rev-vdW-DF2 run on adsorbed layer of C atoms on Rh(111), cell cross-section 1.01 nm^2 (remark: the surface itself rearranges) finished: work function (12.9 per nm²) = 6.05 eV, mean Bader charge per adsorbate (12.9 per nm²) = -0.24 e
rev-vdW-DF2 run on CHC overlayer on Ti₅Si₃(0001) with both Si and Ti exposed, cell cross-section 1.44 nm^2 (remark: the surface itself rearranges; a forced packing, past saturation; the program warned about an electronic state) finished: work function (9.0 per nm²) = 4.19 eV, mean Bader charge per adsorbate (9.0 per nm²) = -1.71 e